Simulation summary

| Crystal | Space group | System | experimental value | Theory | Calculated VBM–CBM gap [eV] |
|---|---|---|---|---|---|
| BaCuTeF | P4/nmm | on the r2SCAN structure | band gap 2.3 eV (298 K, bulk sample) | r2SCANh | 1.87 |